When aluminium tantalate(010) surface (#60) (slab thickness = 5.6 Å) is calculated with MACE-MPA-0 (machine-learned potential), the E_surf is 0.7 J/m2.